Relaxed structures from a DFT study of Se on Si's site next to interstitial F in Si (Fd-3m)

They can include metastable forms and reference structures, such as a clean host or a free molecule. Learned potentials proposed many of the starting structures, and made any amorphous part.

A periodic cell (FSeSi215, net moment 1 μB), relaxed in HSE06:
217
Lattice="16.3327 0 0 0 0 16.3327 0 -16.3327 0" pbc="T T T"
Si 6.117 -15.651 0.681
Si 0.68 -15.647 0.684
Si 11.559 -15.644 0.698
Si 3.403 -12.934 0.682
Si 8.843 -12.927 0.684
Si 14.285 -12.917 0.698
Si 0.683 -10.189 0.697
Si 6.125 -10.208 0.678
Si 11.568 -10.202 0.683
Si 3.408 -7.49 0.669
Si 8.85 -7.483 0.677
Si 14.292 -7.476 0.679
Si 0.682 -4.763 0.676
Si 6.132 -4.766 0.669
Si 11.574 -4.761 0.681
Si 3.405 -2.04 0.677
Si 8.829 -2.041 0.699
Si 14.289 -2.038 0.684
Si 4.762 -14.29 2.044
Si 15.651 -14.287 2.045
Si 2.039 -11.573 2.041
Si 7.484 -11.567 2.043
Si 4.765 -8.849 2.037
Si 10.208 -8.843 2.043
Si 15.648 -8.845 2.04
Si 2.045 -6.133 2.026
Si 7.49 -6.124 2.037
Si 12.93 -6.121 2.042
Si 4.774 -3.404 2.026
Si 10.213 -3.398 2.04
Si 15.654 -3.403 2.037
Si 2.044 -0.68 2.037
Si 7.483 -0.674 2.044
Si 12.928 -0.677 2.045
Si 10.202 -14.283 2.054
Si 12.924 -11.561 2.054
Si 3.403 -15.654 3.401
Si 8.846 -15.651 3.41
Si 14.292 -15.651 3.403
Si 0.68 -12.931 3.406
Si 6.126 -12.933 3.402
Si 11.568 -12.928 3.414
Si 3.408 -10.218 3.395
Si 8.85 -10.208 3.402
Si 14.292 -10.205 3.409
Si 0.69 -7.506 3.38
Si 6.132 -7.491 3.395
Si 11.573 -7.484 3.401
Si 3.419 -4.777 3.377
Si 8.858 -4.766 3.396
Si 14.295 -4.763 3.399
Si 0.688 -2.047 3.394
Si 6.142 -2.048 3.385
Si 11.572 -2.039 3.405
Si 15.654 -6.164 4.722
Si 2.061 -3.42 4.73
Si 4.797 -0.682 4.73
Si 2.04 -14.295 4.766
Si 7.484 -14.29 4.766
Si 12.935 -14.294 4.771
Si 4.765 -11.575 4.762
Si 10.207 -11.567 4.77
Si 15.65 -11.573 4.77
Si 2.045 -8.861 4.752
Si 7.49 -8.849 4.762
Si 12.93 -8.843 4.765
Si 4.773 -6.132 4.754
Si 10.216 -6.123 4.762
Si 7.501 -3.404 4.753
Si 12.936 -3.399 4.765
Si 10.215 -0.677 4.77
Si 15.658 -0.685 4.754
Si 0.719 -4.841 6.045
Si 0.693 -15.676 6.123
Si 6.126 -15.654 6.124
Si 11.584 -15.652 6.141
Si 3.401 -12.935 6.126
Si 8.845 -12.933 6.125
Si 14.292 -12.941 6.14
Si 0.682 -10.209 6.122
Si 6.132 -10.218 6.119
Si 11.573 -10.204 6.124
Si 3.42 -7.511 6.107
Si 8.858 -7.49 6.119
Si 14.295 -7.486 6.123
Si 6.151 -4.777 6.108
Si 11.576 -4.76 6.126
Si 3.469 -2.075 6.059
Si 14.319 -2.055 6.121
Si 8.85 -2.04 6.122
Si 15.685 -3.51 7.375
Si 2.133 -0.708 7.394
Si 4.761 -14.295 7.488
Si 10.206 -14.287 7.49
Si 15.681 -14.299 7.494
Si 2.044 -11.567 7.484
Si 7.486 -11.573 7.488
Si 12.927 -11.564 7.49
Si 4.775 -8.861 7.482
Si 10.213 -8.845 7.488
Si 15.654 -8.849 7.483
Si 2.063 -6.158 7.465
Si 7.501 -6.133 7.482
Si 12.936 -6.12 7.487
Si 4.797 -3.42 7.466
Si 10.208 -3.402 7.483
Si 7.49 -0.68 7.483
Si 12.943 -0.709 7.494
Si 0.945 -2.321 8.584
Si 3.404 -15.676 8.834
Si 8.843 -15.647 8.847
Si 14.133 -15.492 8.79
Si 0.677 -12.914 8.85
Si 6.121 -12.931 8.848
Si 11.501 -12.86 8.842
Si 3.405 -10.209 8.845
Si 8.831 -10.19 8.844
Si 14.288 -10.201 8.847
Si 0.688 -7.493 8.839
Si 6.148 -7.506 8.837
Si 11.572 -7.48 8.847
Si 3.484 -4.843 8.808
Si 8.851 -4.763 8.845
Si 14.319 -4.764 8.831
Si 6.134 -2.047 8.839
Si 11.556 -2.036 8.849
F 16.326 -1.448 9.545
Si 2.033 -14.299 10.179
Si 7.482 -14.287 10.209
Si 12.828 -14.186 10.221
Si 4.757 -11.573 10.21
Si 15.643 -11.558 10.217
Si 10.167 -11.526 10.222
Si 2.044 -8.849 10.206
Si 7.488 -8.845 10.212
Si 12.929 -8.84 10.209
Si 4.806 -6.165 10.206
Si 10.216 -6.114 10.209
Si 15.66 -6.132 10.2
Si 2.155 -3.512 10.174
Si 7.49 -3.403 10.206
Si 12.945 -3.389 10.177
Si 4.773 -0.685 10.201
Si 10.2 -0.669 10.216
Se 14.918 -16.267 10.941
Si 0.697 -4.764 11.54
Si 3.406 -2.056 11.541
Si 6.124 -15.651 11.568
Si 11.542 -15.631 11.586
Si 3.387 -12.941 11.568
Si 8.829 -12.917 11.575
Si 14.273 -12.901 11.587
Si 0.68 -10.201 11.572
Si 6.118 -10.205 11.568
Si 11.559 -10.188 11.574
Si 3.404 -7.487 11.565
Si 8.848 -7.476 11.568
Si 14.293 -7.482 11.567
Si 6.128 -4.763 11.565
Si 11.585 -4.743 11.566
Si 8.843 -2.038 11.571
Si 0.737 -15.492 11.726
Si 14.136 -2.087 11.724
Si 4.756 -14.294 12.925
Si 10.184 -14.276 12.942
Si 2.037 -11.564 12.933
Si 7.473 -11.562 12.936
Si 12.918 -11.543 12.942
Si 4.762 -8.843 12.93
Si 10.203 -8.832 12.935
Si 15.651 -8.84 12.931
Si 2.041 -6.121 12.924
Si 7.485 -6.121 12.93
Si 12.936 -6.114 12.924
Si 4.763 -3.399 12.924
Si 10.207 -3.395 12.932
Si 15.683 -3.389 12.915
Si 2.033 -0.709 12.916
Si 7.482 -0.677 12.932
Si 15.639 -14.186 13.032
Si 12.827 -0.663 13.033
Si 3.386 -15.652 14.276
Si 8.83 -15.644 14.301
Si 14.273 -15.631 14.318
Si 6.113 -12.928 14.291
Si 11.564 -12.922 14.296
Si 3.403 -10.204 14.287
Si 8.844 -10.202 14.292
Si 14.286 -10.188 14.301
Si 0.68 -7.48 14.288
Si 6.126 -7.484 14.287
Si 11.569 -7.471 14.291
Si 3.402 -4.76 14.284
Si 8.846 -4.761 14.286
Si 14.294 -4.743 14.274
Si 0.678 -2.036 14.304
Si 6.122 -2.039 14.288
Si 0.685 -12.86 14.359
Si 11.501 -2.043 14.359
Si 2.039 -8.845 15.647
Si 4.765 -6.123 15.644
Si 15.651 -6.114 15.644
Si 7.487 -3.398 15.647
Si 4.757 -0.677 15.645
Si 2.037 -14.287 15.654
Si 7.473 -14.283 15.658
Si 12.917 -14.276 15.676
Si 4.757 -11.567 15.653
Si 10.203 -11.562 15.656
Si 15.638 -11.526 15.693
Si 7.485 -8.843 15.652
Si 12.925 -8.832 15.657
Si 10.208 -6.116 15.652
Si 2.044 -3.402 15.652
Si 12.928 -3.395 15.653
Si 10.166 -0.664 15.694
Si 15.644 -0.669 15.659

A periodic cell (FSeSi215, charge +1), relaxed in HSE06:
217
Lattice="16.3327 0 0 0 0 16.3327 0 -16.3327 0" pbc="T T T"
Si 6.116 -15.651 0.679
Si 0.68 -15.647 0.687
Si 11.558 -15.645 0.697
Si 3.404 -12.932 0.683
Si 8.842 -12.927 0.684
Si 14.285 -12.918 0.697
Si 0.683 -10.19 0.697
Si 6.125 -10.209 0.678
Si 11.567 -10.203 0.684
Si 3.408 -7.491 0.669
Si 8.848 -7.485 0.678
Si 14.29 -7.476 0.679
Si 0.681 -4.765 0.677
Si 6.131 -4.768 0.669
Si 11.571 -4.765 0.683
Si 3.404 -2.041 0.677
Si 8.83 -2.043 0.697
Si 14.287 -2.041 0.687
Si 4.762 -14.29 2.043
Si 15.65 -14.287 2.046
Si 2.039 -11.572 2.041
Si 7.484 -11.567 2.043
Si 4.765 -8.85 2.037
Si 10.207 -8.844 2.043
Si 15.648 -8.846 2.041
Si 2.046 -6.135 2.026
Si 7.49 -6.125 2.037
Si 12.93 -6.122 2.043
Si 4.774 -3.406 2.026
Si 10.212 -3.399 2.041
Si 15.653 -3.405 2.038
Si 2.045 -0.681 2.038
Si 7.486 -0.675 2.041
Si 12.926 -0.678 2.046
Si 10.202 -14.283 2.054
Si 12.923 -11.562 2.054
Si 3.405 -15.655 3.4
Si 8.847 -15.651 3.41
Si 14.292 -15.652 3.403
Si 0.68 -12.932 3.407
Si 6.125 -12.933 3.401
Si 11.566 -12.926 3.413
Si 3.408 -10.218 3.396
Si 8.848 -10.209 3.402
Si 14.291 -10.208 3.411
Si 0.69 -7.505 3.382
Si 6.132 -7.492 3.395
Si 11.572 -7.486 3.401
Si 3.42 -4.78 3.375
Si 8.857 -4.768 3.396
Si 14.295 -4.765 3.4
Si 6.145 -2.05 3.381
Si 0.689 -2.049 3.393
Si 11.572 -2.04 3.407
Si 15.655 -6.163 4.724
Si 2.062 -3.423 4.727
Si 4.803 -0.682 4.723
Si 2.042 -14.295 4.765
Si 7.483 -14.29 4.764
Si 12.933 -14.293 4.768
Si 4.765 -11.575 4.761
Si 10.206 -11.566 4.769
Si 15.651 -11.576 4.772
Si 2.046 -8.861 4.752
Si 7.49 -8.85 4.762
Si 12.93 -8.843 4.765
Si 4.773 -6.134 4.753
Si 10.215 -6.126 4.761
Si 7.501 -3.406 4.752
Si 12.935 -3.402 4.765
Si 10.216 -0.679 4.772
Si 15.659 -0.686 4.75
Si 0.72 -4.839 6.047
Si 3.48 -2.08 6.046
Si 0.695 -15.682 6.118
Si 6.126 -15.655 6.122
Si 11.582 -15.648 6.139
Si 3.402 -12.934 6.124
Si 8.843 -12.932 6.122
Si 14.288 -12.942 6.14
Si 0.681 -10.21 6.122
Si 6.131 -10.218 6.119
Si 11.571 -10.204 6.122
Si 3.42 -7.511 6.107
Si 8.857 -7.491 6.119
Si 14.295 -7.486 6.122
Si 6.151 -4.78 6.107
Si 11.574 -4.763 6.124
Si 14.321 -2.055 6.119
Si 8.85 -2.041 6.122
Si 15.687 -3.506 7.381
Si 2.147 -0.715 7.379
Si 4.761 -14.295 7.485
Si 10.201 -14.286 7.488
Si 15.686 -14.302 7.495
Si 2.045 -11.568 7.482
Si 7.485 -11.572 7.487
Si 12.926 -11.561 7.488
Si 4.774 -8.861 7.481
Si 10.212 -8.845 7.487
Si 15.653 -8.849 7.482
Si 2.062 -6.159 7.464
Si 7.501 -6.135 7.481
Si 12.935 -6.121 7.485
Si 4.799 -3.423 7.464
Si 10.207 -3.405 7.482
Si 7.489 -0.681 7.482
Si 12.941 -0.713 7.495
Si 0.943 -2.302 8.584
Si 3.408 -15.682 8.832
Si 8.84 -15.647 8.846
Si 14.143 -15.503 8.81
Si 6.119 -12.932 8.847
Si 11.495 -12.856 8.837
Si 3.404 -10.21 8.845
Si 8.83 -10.19 8.843
Si 14.287 -10.2 8.846
Si 0.689 -7.494 8.838
Si 6.145 -7.505 8.837
Si 11.572 -7.48 8.847
Si 3.479 -4.839 8.807
Si 8.85 -4.764 8.845
Si 14.321 -4.768 8.832
Si 6.134 -2.049 8.838
Si 0.674 -12.909 8.853
Si 11.548 -2.034 8.853
F 0.014 -1.367 9.514
Si 2.032 -14.302 10.173
Si 7.481 -14.287 10.209
Si 12.82 -14.18 10.222
Si 4.754 -11.576 10.208
Si 15.642 -11.553 10.217
Si 10.166 -11.526 10.222
Si 2.045 -8.849 10.206
Si 7.485 -8.846 10.211
Si 12.926 -8.841 10.209
Si 4.803 -6.163 10.205
Si 10.215 -6.115 10.208
Si 15.659 -6.136 10.2
Si 2.146 -3.506 10.172
Si 7.489 -3.405 10.206
Si 12.941 -3.392 10.173
Si 4.776 -0.686 10.2
Si 10.192 -0.67 10.217
Se 14.899 -16.26 10.96
Si 0.694 -4.768 11.538
Si 3.408 -2.055 11.538
Si 6.124 -15.652 11.567
Si 11.535 -15.635 11.585
Si 3.387 -12.942 11.571
Si 8.829 -12.918 11.574
Si 14.275 -12.895 11.585
Si 0.68 -10.2 11.572
Si 6.116 -10.208 11.569
Si 11.558 -10.189 11.574
Si 3.405 -7.486 11.564
Si 8.847 -7.476 11.569
Si 14.292 -7.484 11.568
Si 6.126 -4.765 11.564
Si 11.582 -4.747 11.571
Si 8.84 -2.041 11.572
Si 0.717 -15.503 11.716
Si 14.143 -2.077 11.716
Si 4.759 -14.293 12.926
Si 10.183 -14.275 12.944
Si 2.038 -11.561 12.933
Si 7.473 -11.562 12.936
Si 12.915 -11.543 12.945
Si 4.762 -8.843 12.93
Si 10.202 -8.833 12.936
Si 15.65 -8.841 12.933
Si 2.042 -6.121 12.925
Si 7.483 -6.122 12.93
Si 12.933 -6.119 12.926
Si 4.761 -3.402 12.925
Si 10.201 -3.399 12.934
Si 15.686 -3.392 12.918
Si 2.032 -0.713 12.918
Si 7.481 -0.678 12.933
Si 15.637 -14.18 13.039
Si 12.82 -0.665 13.039
Si 3.387 -15.648 14.277
Si 8.829 -15.645 14.301
Si 14.275 -15.635 14.324
Si 6.113 -12.926 14.293
Si 11.561 -12.921 14.298
Si 3.404 -10.204 14.288
Si 8.842 -10.203 14.292
Si 14.285 -10.189 14.302
Si 0.68 -7.48 14.288
Si 6.125 -7.486 14.287
Si 11.566 -7.473 14.293
Si 3.402 -4.763 14.285
Si 8.843 -4.765 14.288
Si 14.288 -4.747 14.278
Si 0.674 -2.034 14.311
Si 6.119 -2.04 14.288
Si 0.69 -12.856 14.364
Si 11.495 -2.05 14.364
Si 2.039 -8.845 15.647
Si 4.765 -6.126 15.645
Si 15.651 -6.115 15.644
Si 7.485 -3.399 15.647
Si 4.754 -0.679 15.644
Si 2.038 -14.286 15.658
Si 7.473 -14.283 15.657
Si 12.915 -14.275 15.676
Si 4.757 -11.566 15.654
Si 10.201 -11.562 15.658
Si 15.637 -11.526 15.693
Si 7.484 -8.844 15.652
Si 12.923 -8.833 15.658
Si 10.206 -6.117 15.654
Si 2.045 -3.405 15.652
Si 12.926 -3.399 15.658
Si 10.166 -0.664 15.693
Si 15.642 -0.67 15.667

A periodic cell (FSeSi215, charge +1), relaxed in HSE06:
217
Lattice="16.3327 0 0 0 0 16.3327 0 -16.3327 0" pbc="T T T"
Si 6.117 -15.652 0.68
Si 0.681 -15.649 0.687
Si 11.558 -15.647 0.698
Si 3.405 -12.933 0.684
Si 8.843 -12.929 0.684
Si 14.286 -12.92 0.698
Si 0.684 -10.192 0.697
Si 6.125 -10.21 0.679
Si 11.567 -10.204 0.684
Si 3.408 -7.493 0.67
Si 8.849 -7.487 0.679
Si 14.291 -7.478 0.68
Si 0.682 -4.766 0.677
Si 6.131 -4.77 0.67
Si 11.572 -4.766 0.684
Si 3.405 -2.043 0.677
Si 8.83 -2.045 0.697
Si 14.287 -2.042 0.687
Si 4.763 -14.291 2.044
Si 15.651 -14.288 2.046
Si 2.04 -11.574 2.042
Si 7.484 -11.569 2.043
Si 4.765 -8.851 2.037
Si 10.207 -8.846 2.043
Si 15.649 -8.847 2.042
Si 2.046 -6.136 2.026
Si 7.49 -6.127 2.037
Si 12.93 -6.124 2.044
Si 4.775 -3.408 2.026
Si 10.213 -3.401 2.042
Si 15.654 -3.407 2.038
Si 2.045 -0.682 2.038
Si 7.486 -0.677 2.041
Si 12.927 -0.68 2.046
Si 10.202 -14.285 2.054
Si 12.924 -11.564 2.054
Si 3.405 -15.657 3.401
Si 8.848 -15.652 3.411
Si 14.292 -15.654 3.403
Si 0.68 -12.934 3.408
Si 6.126 -12.934 3.401
Si 11.567 -12.928 3.414
Si 3.408 -10.219 3.396
Si 8.849 -10.21 3.402
Si 14.291 -10.209 3.411
Si 0.691 -7.507 3.382
Si 6.132 -7.494 3.395
Si 11.573 -7.487 3.402
Si 3.42 -4.782 3.376
Si 8.858 -4.77 3.396
Si 14.296 -4.767 3.401
Si 0.689 -2.05 3.393
Si 6.146 -2.052 3.382
Si 11.572 -2.042 3.408
Si 15.655 -6.164 4.725
Si 2.063 -3.424 4.728
Si 4.803 -0.684 4.724
Si 2.042 -14.297 4.766
Si 7.484 -14.291 4.765
Si 12.934 -14.295 4.768
Si 4.766 -11.577 4.762
Si 10.206 -11.568 4.77
Si 15.652 -11.577 4.773
Si 2.046 -8.863 4.752
Si 7.49 -8.851 4.762
Si 12.93 -8.845 4.765
Si 4.774 -6.135 4.754
Si 10.215 -6.127 4.762
Si 7.501 -3.408 4.752
Si 12.935 -3.404 4.766
Si 10.216 -0.68 4.773
Si 15.659 -0.688 4.751
Si 0.72 -4.841 6.048
Si 3.48 -2.082 6.047
Si 0.695 -15.683 6.119
Si 6.127 -15.657 6.122
Si 11.582 -15.65 6.14
Si 3.403 -12.936 6.124
Si 8.844 -12.933 6.123
Si 14.289 -12.944 6.14
Si 0.682 -10.212 6.123
Si 6.131 -10.219 6.119
Si 11.572 -10.205 6.123
Si 3.42 -7.513 6.107
Si 8.858 -7.493 6.119
Si 14.296 -7.488 6.122
Si 6.152 -4.782 6.107
Si 11.575 -4.764 6.124
Si 14.322 -2.056 6.119
Si 8.851 -2.043 6.123
Si 15.687 -3.508 7.381
Si 2.147 -0.716 7.38
Si 4.762 -14.297 7.485
Si 10.201 -14.288 7.489
Si 15.686 -14.303 7.495
Si 2.046 -11.569 7.482
Si 7.486 -11.574 7.488
Si 12.926 -11.563 7.489
Si 4.775 -8.863 7.481
Si 15.654 -8.851 7.482
Si 10.213 -8.847 7.488
Si 2.063 -6.161 7.465
Si 7.501 -6.136 7.481
Si 12.935 -6.123 7.485
Si 4.8 -3.424 7.464
Si 10.208 -3.407 7.482
Si 7.489 -0.682 7.482
Si 12.942 -0.715 7.495
Si 0.944 -2.304 8.585
Si 3.409 -15.683 8.832
Si 8.84 -15.649 8.847
Si 14.143 -15.505 8.81
Si 6.12 -12.934 8.847
Si 11.496 -12.857 8.837
Si 3.405 -10.212 8.846
Si 8.83 -10.192 8.844
Si 14.287 -10.202 8.847
Si 0.689 -7.496 8.838
Si 6.146 -7.507 8.837
Si 11.572 -7.481 8.847
Si 3.481 -4.842 8.807
Si 8.851 -4.766 8.846
Si 14.322 -4.77 8.833
Si 6.134 -2.051 8.838
Si 0.674 -12.91 8.853
Si 11.549 -2.036 8.853
F 0.016 -1.373 9.519
Si 2.032 -14.303 10.174
Si 7.481 -14.288 10.209
Si 12.821 -14.182 10.222
Si 4.755 -11.578 10.209
Si 15.643 -11.554 10.217
Si 10.166 -11.528 10.223
Si 2.045 -8.851 10.207
Si 7.486 -8.848 10.212
Si 12.927 -8.843 10.209
Si 4.804 -6.165 10.205
Si 10.216 -6.116 10.209
Si 15.659 -6.138 10.201
Si 2.148 -3.509 10.173
Si 7.489 -3.407 10.207
Si 12.942 -3.394 10.174
Si 4.777 -0.688 10.201
Si 10.193 -0.671 10.217
Se 14.899 -16.261 10.96
Si 0.695 -4.77 11.538
Si 3.409 -2.057 11.538
Si 6.124 -15.654 11.568
Si 11.535 -15.637 11.585
Si 3.388 -12.944 11.572
Si 8.83 -12.92 11.575
Si 14.275 -12.897 11.585
Si 0.681 -10.202 11.573
Si 6.117 -10.209 11.569
Si 11.558 -10.191 11.575
Si 3.405 -7.488 11.565
Si 8.848 -7.478 11.569
Si 14.292 -7.486 11.568
Si 6.127 -4.767 11.565
Si 11.582 -4.749 11.572
Si 8.84 -2.042 11.573
Si 0.717 -15.505 11.716
Si 14.144 -2.079 11.717
Si 4.759 -14.295 12.926
Si 10.183 -14.277 12.945
Si 2.039 -11.563 12.934
Si 7.473 -11.564 12.937
Si 12.915 -11.545 12.945
Si 4.763 -8.845 12.93
Si 10.202 -8.835 12.937
Si 15.651 -8.843 12.933
Si 2.042 -6.123 12.925
Si 7.484 -6.124 12.93
Si 12.934 -6.121 12.927
Si 4.762 -3.404 12.925
Si 10.201 -3.4 12.934
Si 15.686 -3.394 12.918
Si 2.032 -0.715 12.918
Si 7.481 -0.68 12.933
Si 15.638 -14.182 13.039
Si 12.821 -0.667 13.039
Si 3.388 -15.65 14.278
Si 8.83 -15.647 14.302
Si 14.275 -15.637 14.325
Si 6.114 -12.928 14.293
Si 11.561 -12.923 14.299
Si 3.405 -10.205 14.288
Si 8.843 -10.204 14.293
Si 14.286 -10.191 14.302
Si 0.68 -7.481 14.288
Si 6.126 -7.487 14.287
Si 11.567 -7.475 14.294
Si 3.403 -4.764 14.286
Si 8.844 -4.766 14.288
Si 14.289 -4.749 14.278
Si 0.674 -2.036 14.311
Si 6.12 -2.042 14.288
Si 0.69 -12.857 14.364
Si 11.496 -2.052 14.364
Si 2.04 -8.847 15.648
Si 4.766 -6.127 15.645
Si 15.652 -6.116 15.644
Si 7.486 -3.401 15.648
Si 4.755 -0.68 15.644
Si 2.039 -14.288 15.659
Si 7.473 -14.285 15.658
Si 12.915 -14.277 15.677
Si 4.758 -11.568 15.654
Si 10.202 -11.563 15.658
Si 15.637 -11.528 15.694
Si 7.484 -8.846 15.653
Si 12.924 -8.835 15.658
Si 10.206 -6.119 15.654
Si 2.046 -3.407 15.652
Si 12.926 -3.4 15.659
Si 10.166 -0.666 15.694
Si 15.643 -0.671 15.667
